Simulation summary

Formula, Space group, System, Functional, Remark, Mean electron mass [electron masses]
NaLi2Rh3S6, R-3, "+1.6% uniaxial strain along [0001], other dimensions held", r2SCAN meta-GGA, doubtful, 0.43